C15 LaRh$_{2}$, r2SCAN-relaxed structure by LAK + Boltzmann transport with a constant mean free path (remark: the same calculation in r2SCAN missed its lab check) -> ordinary Hall coefficient R$_{0}$ in the weak-field limit at 295 K (negative for electron-like carriers) 2.54 ×10⁻¹⁰ m³/C